{"compound": "α-Al2O3", "space_group": "R-3c", "system": "C on Al's site next to La on Al's site, charge +1, C1 symmetry, local vibrational mode: the 3rd highest of 3, mostly of atoms other than the defect's C", "method": "r2SCAN meta-GGA", "fraction of the mode's kinetic energy on an O atom 1.30 Å from the defect's C (larger fraction of 2 such atoms)": 0.34, "proportion of the vibrational mode's kinetic energy carried by an O neighbour 1.30 Å away from the C of the defect (lesser share of 2 such neighbours)": 0.33, "squared amplitude of the normalised mass-weighted eigenvector on one O atom at a distance of 1.28 Å from the defect C": 0.32}
{"compound": "wurtzite GaN", "system": "P_N-Fᵢ pair, charge +3, C1 symmetry, local vibrational mode: the 3rd highest of 5, mainly a stretch of Ga-P, in a phonon gap", "method": "r2SCAN meta-GGA", "remark": "the structure may be metastable in r2SCAN", "kinetic energy distribution (KED) fraction for the P atom in the defect": 0.29, "squared amplitude of the normalised mass-weighted eigenvector on one N atom at a distance of 1.71 Å from the defect P": 0.26, "squared amplitude of the normalised mass-weighted eigenvector on one N atom at a distance of 1.78 Å from the defect P": 0.18, "mode KE fraction on one Ga (2.15 Å from defect P)": 0.11, "mode KE fraction on one Ga (2.46 Å from defect P)": 0.03, "polar angle θ of the displacement relative to c (defect P) [deg]": 71}
{"compound": "2H-WSe2", "space_group": "P63/mmc", "system": "P on Se's site next to Re on W's site, 2H polytype, at the measured lattice, charge 0, Cs symmetry, local vibrational mode: the 3rd highest of 3", "method": "r2SCAN meta-GGA", "kinetic energy distribution (KED) fraction for the P atom in the defect": 0.88, "mode KE fraction on one Re (2.42 Å from defect P)": 0.06, "mode KE fraction on one W (2.43 Å from defect P)": 0.04, "polar angle θ of the displacement relative to c (defect P) [deg]": 86}
{"compound": "hexagonal La₂O₃", "system": "Al_La-V_La pair, charge -3, C1 but nearly Cs symmetry, local vibrational mode: the 4th highest of 4, mainly a stretch of O-Al", "method": "r2SCAN meta-GGA", "squared amplitude of the normalised mass-weighted eigenvector on one O atom at a distance of 1.82 Å from the defect Al": 0.41, "kinetic energy distribution (KED) fraction for the Al atom in the defect": 0.26, "squared amplitude of the normalised mass-weighted eigenvector on one O atom at a distance of 1.81 Å from the defect Al": 0.14, "squared amplitude of the normalised mass-weighted eigenvector on one O atom at a distance of 1.79 Å from the defect Al": 0.03, "polar angle θ of the displacement relative to c (defect Al) [deg]": 43}
{"compound": "zinc-blende GaP", "space_group": "F-43m", "system": "N on P's site next to Si on Ga's site, charge -1, Cs symmetry, local vibrational mode: the 5th highest of 8, mostly of atoms other than the defect's Si and N, in a phonon gap", "method": "r2SCAN meta-GGA", "fraction of the mode's kinetic energy on a P atom 2.43 Å from the defect's Si atom (larger fraction of 2 such atoms)": 0.19, "fraction of the mode's kinetic energy on a P atom 2.43 Å from the defect's Si atom (smaller fraction of 2 such atoms)": 0.15, "kinetic energy distribution (KED) fraction for the Si atom in the defect": 0.07, "mode KE fraction on one Ga (2.48 Å from defect Si)": 0.02}
{"compound": "h-BN", "system": "B_N-N_B pair, at the measured lattice, charge 0, C1 but nearly Cs symmetry, local vibrational mode: the only one, shared by the defect's B and N", "method": "r2SCAN meta-GGA", "kinetic energy distribution (KED) fraction for the B atom in the defect": 0.50, "kinetic energy distribution (KED) fraction for the N atom in the defect": 0.42, "polar angle θ of the displacement relative to c (defect B) [deg]": 89}
{"compound": "rutile GeO2", "space_group": "P42/mnm", "system": "Al on Ge's site next to interstitial H, charge 0, C1 symmetry, local vibrational mode: the 4th highest of 4, in a phonon gap", "method": "r2SCAN meta-GGA", "remark": "may lie within the host's longitudinal optical band", "kinetic energy distribution (KED) fraction for the Al atom in the defect": 0.22, "squared amplitude of the normalised mass-weighted eigenvector on one O atom at a distance of 0.98 Å from the defect H": 0.11, "fraction of the mode's kinetic energy on a nearby Ge atom": 0.07, "squared amplitude of the normalised mass-weighted eigenvector on one O atom at a distance of 1.83 Å from the defect Al": 0.06, "squared amplitude of the normalised mass-weighted eigenvector on one O atom at a distance of 1.87 Å from the defect Al": 0.06, "squared amplitude of the normalised mass-weighted eigenvector on one O atom at a distance of 1.93 Å from the defect Al": 0.03}
{"compound": "zinc-blende InP", "space_group": "F-43m", "system": "Be on In's site next to P on In's site, charge +1, Cs symmetry, local vibrational mode: the 12th highest of 14 found about its light atoms, in a phonon gap", "method": "r2SCAN meta-GGA", "remark": "further local modes may be missing; the cell may be too small", "kinetic energy distribution (KED) fraction for the Be atom in the defect": 0.44, "mode KE fraction on one P (2.29 Å from defect Be)": 0.17, "fraction of the mode's kinetic energy on a nearby In atom": 0.08, "modal kinetic energy fraction (one P at 2.28 Å from the defect P)": 0.03, "modal kinetic energy fraction (one P at 2.29 Å from the defect P)": 0.02, "fraction of the mode's kinetic energy on a P atom 2.22 Å from the defect's Be atom (larger fraction of 2 such atoms)": 0.02}